With r2SCAN, we obtain for a bromine interstitial defect in tetragonal Ti2N (space group P4_2/mnm) (other low-energy geometry: Br_N with the ejected host N off-lattice, Br–Ti coordination number 6, Br offset 0.04 Å from the nearest ideal N site) a shortest Br-Ti distance of 2.29 Å.